DFT results

## Pt(MeCp)Me3 adsorbed on amorphous Al2O3 with 7.2 OH per nm², coverage 0.90 per nm², intact
r2SCAN+rVV10 results
remark: not checked against measurements; one small patch, and a learned potential made the glass; the surface is metastable, as it has a lower form
adsorption energy (negative if bound): -0.95 eV

## SiH2Cl2 adsorbed on Si-terminated PtSi(011) (axes b < a < c)
RPBE//rev-vdW-DF2 results
remark: the same calculation in rev-vdW-DF2 missed its lab check
adsorption energy (negative if bound): 0.22 eV
formation energy (against HCl(g), SiH4(g) and H2(g)): -1.20 eV

## CoCp2 adsorbed on hydroxylated anatase TiO2(001), with 4.7 terminal OH per nm², coverage 0.78 per nm², intact
RPBE-D3//r2SCAN+rVV10 results
remark: not checked against measurements; the gap nearly closes, so it's sensitive to the cell and method; the real surface's reconstruction is left out
adsorption energy (negative if bound): -1.41 eV

## SiH3F(ads) on Si-terminated WSi2(112), tetragonal phase
rev-vdW-DF2 results
remark: this method missed its lab check
adsorption energy (negative if bound): -0.28 eV
formation energy (against HF(g), SiH4(g) and H2(g)): -1.38 eV

## Hf(NMe2)4 adsorbed on aminated monoclinic HfO2(001), with 3.8 bridging NH2 and 3.8 bridging OH per nm², coverage 0.95 per nm², intact
RPBE-D3//r2SCAN+rVV10 results
remark: not checked against measurements; the surface is metastable, as it has a lower form; at best metastable, as a reacted form is lower in r2SCAN+rVV10
adsorption energy (negative if bound): -1.14 eV

## H2S adsorbed on fluorinated β-Ga2O3(010) with 2.9 terminal and 8.7 bridging F per nm², coverage 0.73 per nm², intact
rev-vdW-DF2//r2SCAN+rVV10 results
remark: not checked against measurements; the surface is metastable, as it has a lower form
adsorption energy (negative if bound): -1.13 eV

## H2S on am-SiO2 with a surface Si-CH3 concentration of 4.1×10¹⁴ cm⁻², coverage 0.69 per nm², intact
r2SCAN+rVV10 results
remark: not checked against measurements; one small patch, and a learned potential made the glass
adsorption energy (negative if bound): -0.36 eV

## CH4 adsorbed on Mo(321)
r2SCAN+rVV10//rev-vdW-DF2 results
remark: the same calculation in rev-vdW-DF2 missed its lab check
adsorption energy (negative if bound): -0.34 eV